- thermally driven Mo ALD on the Mo(321) substrate with dicarbonyl(cyclopentadienyl)nitrosylmolybdenum dosed first, O₂ second and H₂ third, doses: 10 Pa for 2 s then 100 Pa for 10 s then 100 Pa for 10 s, with 5 s purges: a mean-field microkinetic model on RPBE//rev-vdW-DF2 (worse than guessing on published processes) (remark: this model missed its lab check; every site acts as a step edge in the model; the model has no sink for the precursor's carbon, so any that stays limits growth; saturation is unsure, as dense layers rebuild the surface; no growth of Mo, with solid Mo4O11 favoured; that may be false, as this functional puts deposition too far uphill) net Mo atom uptake per ALD cycle at 100 °C 0.013 atoms/nm²
- cubic BAs, Sr substituting for B: DD-RSH-CAM (remark: this method missed its lab check on levels) ZPL energy for hole capture by the -1 charge state 0.91 eV
- amorphous InGaO_x (In/Ga = 3/1), In atom (with a share of the trapped electrons; neighbours O at 2.06, 2.13, 2.23 and 2.27 Å; nearest metal In at 2.71 Å; 2.03 Å from the defect) at an O vacancy with one H 3.7 Å away (charge -1; as H on metal; the missing O was bonded to 2 In and 1 Ga; the metals nearest to the vacant site are In at 2.0 Å, In at 2.0 Å, In at 3.4 Å, In at 3.4 Å and In at 3.5 Å): DFT-r2SCAN (remark: a learned potential made the glass; metals trap two of the electrons, and in HSE06 such forms are almost never as stable as charge +1) change in s-orbital occupation in the atomic sphere relative to the same atom in the defect-free structure 0.07
- In-Ga-Zn oxide (amorphous, 5:1:3 metal atomic ratio), Zn atom (bonded to 4 O; 3.96 Å from the defect) at interstitial H (charge -1; as H on metal; nearest metals In at 1.8 Å, In at 1.9 Å, Zn at 2.7 Å, Zn at 3.4 Å and In at 3.4 Å): DFT-r2SCAN (remark: such values missed their lab check; a learned potential made the glass; usually not the lowest form at this charge; includes a lasting rearrangement of the glass) ⁶⁷Zn NQCC (C_Q) 19.5 MHz, quadrupolar asymmetry 0.55
- ZrN in Fm3̄m, under [110] uniaxial compressive stress: DFT-r2SCAN bond distance r_Zr–N (bond stretched most by the load, compressive strain 0%) 2.293 Å, bond distance r_Zr–N (bond stretched most by the load, compressive strain 0.8%) 2.295 Å, bond distance r_Zr–N (bond stretched most by the load, compressive strain 2%) 2.299 Å, bond distance r_Zr–N (bond stretched most by the load, compressive strain 4%) 2.304 Å, bond distance r_Zr–N (bond stretched most by the load, compressive strain 6%) 2.308 Å, bond distance r_Zr–N (bond stretched most by the load, compressive strain 8%) 2.309 Å
- amorphous In-Zn oxide (In:Zn = 2:1), Zn atom (bonded to 5 O; 3.89 Å from the defect) at interstitial H (charge -1; as H on metal; nearest metals Zn at 1.8 Å, In at 1.9 Å, Zn at 2.3 Å, Zn at 2.9 Å and In at 3.5 Å): LAK on r2SCAN geometries (remark: such values missed their lab check; a learned potential made the glass; usually not the lowest form at this charge) ⁶⁷Zn NQCC (C_Q) 16.1 MHz
- Ga diffusion in bulk hcp Ru: DFT-PBEsol (remark: the same calculation in r2SCAN missed its lab check) migration barrier of the Ga_Ru–V_Ru complex 2.24 eV
- α-cristobalite SiO2(101) with 4.9 single silanols per nm², band of the bend of OH bonded to Hf and Si (mixed with the Si-O stretch of OH bonded to Si; bend of OH bonded to Si; the higher in wavenumber of 2 such; 2 modes per cell) at the reacting site before the step Hf-O-H* + InMe3 → Hf-O-InMe2* + CH4 (earlier: HfCl4 binds at O-H and loses Cl as HCl, then H2O replaces the grafted group's Cl with OH, releasing HCl (three times)), 1.6 nm² cell: DFT-PBEsol (remark: not checked against measurements; rough, from few k-points) IR intensity per cell summed over both in-plane directions 430 km/mol
- wurtzite AlN in P63mc, Ti on Al's site next to Y on Al's site, charge 0, spin 1/2, about Cs symmetry, nucleus: Ti with 4 N at 1.96 to 2.05 Å, part of the defect and with the most spin: r2SCAN on HSE06 geometries ∫(ρ↑ − ρ↓) dV over the atom's Voronoi cell 0.787 electrons
- elementary step AlH(CH₃)₂Cl(ads) + Cu(ads) → Al(CH₃)₂Cl(ads) + CuH(ads) on θ-CuAl₂(101) (Al/Cu termination): harmonic transition-state theory on rev-vdW-DF2 (remark: this method missed its lab check on barriers; a bond is so stretched that an adsorbate may be little more than its pieces; the saddle has no imaginary mode on a rigid slab) 200 °C forward rate constant per site at unit coverages, log10(k/s⁻¹) 9.2, 300 °C forward rate constant per site at unit coverages, log10(k/s⁻¹) 9.8, 400 °C forward rate constant per site at unit coverages, log10(k/s⁻¹) 10.2
- initially clean Cu(110) surface with Cl at a coverage of 11.2 × 10¹⁴ cm⁻², recoil ejection of Cu from the surface, Cu given momentum along the outward surface normal, 3 Cu-Cu and 3 Cu-Cl bonds to the rest of the surface, Δz = 0.84 Å below the highest atom, 0.72 nm² cell, 0 K: r2SCAN molecular dynamics (remark: this method missed its lab check on differences between elements' cohesive energies; from the kinematics of one elastic head-on hit from behind, so not a sputtering threshold) minimum He projectile energy E_min for the threshold recoil 21.2 eV, minimum Ne projectile energy E_min for the threshold recoil 6.46 eV, minimum Ar projectile energy E_min for the threshold recoil 4.99 eV, minimum Kr projectile energy E_min for the threshold recoil 4.82 eV, minimum Xe projectile energy E_min for the threshold recoil 5.38 eV, electron energy at which the maximum energy transfer T_max equals the threshold recoil energy 122 keV
- Ti₂CN in I4₁/amd, K diffusion via vacancies, ordered compound, not a random alloy, X_Ti–V_Ti pair (X = migrating atom): DFT-r2SCAN potassium Bader net charge in the minimum-energy state 0.62 e, μ(K) in the lowest-energy state 0 Bohr magnetons, relaxation volume in the lowest-energy state 7.4 Å³, shortest K-N distance in the lowest-energy state 2.33 Å, shortest K-C distance in the lowest-energy state 2.55 Å, shortest K-Ti distance in the lowest-energy state 2.72 Å